DFT results

WO3 (No. 221), -2% uniaxial strain parallel to [001] / PBEsol / energy relative to the unstrained cell 12.22 meV/atom / uniaxial stress, positive in tension -14.23 GPa
HfZr2TiO8 (No. 8), -0.75% biaxial strain parallel to (010) / PET-OMat-S+D3(BJ) (machine-learned potential) / energy relative to the unstrained cell 1.623 meV/atom / mean in-plane stress, positive in tension -2.579 GPa
Ta2O5 (No. 59), +0.75% biaxial strain parallel to (001) / LDA (remark: doubtful: it includes the strain energy of another functional's geometry) / energy relative to the unstrained cell 4.841 meV/atom
Al2TaNbO8 (No. 8), (001)-plane biaxial strain: +1.5%, cell clamped out of plane / MACE-MPA-0+D3(BJ) (machine-learned potential) / energy relative to the unstrained cell 6.665 meV/atom / mean in-plane stress, positive in tension 5.694 GPa
2H-WSe2, -1.6% uniaxial strain parallel to [1-100] / vdW-DF-cx / energy relative to the unstrained cell 3.094 meV/atom / uniaxial stress, positive in tension -3.138 GPa
W3Al (No. 71), +3.6% uniaxial strain parallel to [001] / EAM (force field) / energy relative to the unstrained cell 18.54 meV/atom / uniaxial stress, positive in tension 10.14 GPa
KSbN2O8 (No. 148), (0001)-plane biaxial strain: +3%, cell clamped out of plane / PBE / energy relative to the unstrained cell 8.553 meV/atom / mean in-plane stress, positive in tension 3.670 GPa
AgAuCd2Bi2 (No. 160), -1% biaxial strain parallel to (0001) / SevenNet-l3i5 (machine-learned potential) / energy relative to the unstrained cell 0.536 meV/atom / mean in-plane stress, positive in tension -0.333 GPa
2H-SnS2 (No. 164), -0.8% biaxial strain parallel to (0001) / PET-OMat-S+D3(BJ) (machine-learned potential) / energy relative to the unstrained cell 1.508 meV/atom / mean in-plane stress, positive in tension -1.374 GPa
Pb2ZrTiO6 (No. 160), uniaxially strained by -3% along [0001], zero transverse strain / PET-MAD-S 1.6 (machine-learned potential) / energy relative to the unstrained cell 8.212 meV/atom / uniaxial stress, positive in tension -6.670 GPa
InGaS3 (R-3), +1.5% uniaxial strain along [0001] / r2SCAN+D3(BJ) / energy relative to the unstrained cell 1.669 meV/atom / uniaxial stress, positive in tension 1.799 GPa
SnPb4SSe4 (No. 107), +1% uniaxial strain parallel to [100] / rev-vdW-DF2 / energy relative to the unstrained cell 0.413 meV/atom / uniaxial stress, positive in tension 0.481 GPa
Si3Ge2Sn (No. 44), uniaxially strained by -2.4% along [100], zero transverse strain / PBEsol / energy relative to the unstrained cell 6.466 meV/atom / uniaxial stress, positive in tension -3.718 GPa
HfZrCl8 (P2), +3% biaxial strain in the (001) plane, other dimensions held / PBE+D3(BJ) / energy relative to the unstrained cell 3.781 meV/atom / mean in-plane stress, positive in tension 0.839 GPa
AgCuAl (No. 12), -1.5% biaxial strain parallel to (001) / r²SCAN (remark: doubtful) / energy relative to the unstrained cell 2.473 meV/atom
ZnSiN2 (No. 156), -1% uniaxial strain parallel to [0001] / PBEsol / energy relative to the unstrained cell 1.242 meV/atom / uniaxial stress, positive in tension -3.675 GPa
HfTe5 (No. 63), +2% biaxial strain parallel to (010) / SevenNet-0+D3(BJ) (machine-learned potential) / energy relative to the unstrained cell 5.107 meV/atom / mean in-plane stress, positive in tension 1.229 GPa
orthorhombic LaScO3 (No. 62), +1.5% uniaxial strain parallel to [100] / r²SCAN / energy relative to the unstrained cell 1.785 meV/atom / uniaxial stress, positive in tension 2.861 GPa
MgBiSbSe4 (No. 12), +1% uniaxial strain parallel to [100] / MACE-MPA-0+D3(BJ) (machine-learned potential) / energy relative to the unstrained cell 0.353 meV/atom / uniaxial stress, positive in tension 0.431 GPa
ordered Sn0.2Si0.3Ge0.5 (No. 160), uniaxially strained by -4.5% along [1-100], zero transverse strain / SevenNet-l3i5 (machine-learned potential) / energy relative to the unstrained cell 17.36 meV/atom / uniaxial stress, positive in tension -5.095 GPa
CsLaNb2O7 (No. 123), +2.25% uniaxial strain parallel to [001] / PBEsol / energy relative to the unstrained cell 1.586 meV/atom / uniaxial stress, positive in tension 1.604 GPa
cubic perovskite KMgF3, -1% biaxial strain parallel to (110) / SevenNet-l3i5+D3(BJ) (machine-learned potential) / energy relative to the unstrained cell 1.217 meV/atom / mean in-plane stress, positive in tension -1.535 GPa
GeSnSi4N8 (P1), +1.2% uniaxial strain along [100] / SevenNet-l3i5 (machine-learned potential) / energy relative to the unstrained cell 1.702 meV/atom / uniaxial stress, positive in tension 4.109 GPa
AgBiO2 (No. 166), +1.5% biaxial strain parallel to (0001) / PET-MAD-S 1.6+D3(BJ) (machine-learned potential) / energy relative to the unstrained cell 3.013 meV/atom / mean in-plane stress, positive in tension 1.752 GPa
PtCuSn2 (No. 164), (0001)-plane biaxial strain: +1.6%, cell clamped out of plane / PET-OMAD-S (machine-learned potential) / energy relative to the unstrained cell 6.584 meV/atom / mean in-plane stress, positive in tension 3.239 GPa
NaH (Fm-3m), +2.4% uniaxial strain along [001], other dimensions held / PBEsol / energy relative to the unstrained cell 0.961 meV/atom / uniaxial stress, positive in tension 1.030 GPa
KLiSe (No. 129), -0.8% uniaxial strain parallel to [100] / PET-OMat-S (machine-learned potential) / energy relative to the unstrained cell 0.204 meV/atom / uniaxial stress, positive in tension -0.322 GPa
ordered Hf0.5Zr0.5O2 (No. 115), +1.5% biaxial strain parallel to (100) / PBEsol / energy relative to the unstrained cell 4.273 meV/atom / mean in-plane stress, positive in tension 4.010 GPa
ordered W0.5Mo0.5O3 (No. 103), (100)-plane biaxial strain: -1.5%, cell clamped out of plane / PBEsol / energy relative to the unstrained cell 3.397 meV/atom / mean in-plane stress, positive in tension -2.884 GPa
TaTi3Si3Ge (No. 25), +2.4% biaxial strain parallel to (001) / MACE-MPA-0 (machine-learned potential) / energy relative to the unstrained cell 5.855 meV/atom / mean in-plane stress, positive in tension 2.449 GPa
ordered Si0.5Ge0.5 (No. 187), -1% biaxial strain parallel to (10-10) / Tersoff (force field) / energy relative to the unstrained cell 2.527 meV/atom / mean in-plane stress, positive in tension -1.927 GPa
tetragonal PbTiO3 (No. 99), (001)-plane biaxial strain: +1.6%, cell clamped out of plane / PET-MAD-S 1.6 (machine-learned potential) / energy relative to the unstrained cell 6.142 meV/atom / mean in-plane stress, positive in tension 4.519 GPa